{"compound": "V_O + F near the interface of a-SiO2 on a-InGaZnO4 (model 2)", "system": "6.6 Å from interface 1 on the amorphous InGaZnO4 side", "method": "HSE06", "remark": "one site in one model; shallow levels aren't counted", "stable charge state q for any EF in the a-InGaZnO4 gap [e]": 1}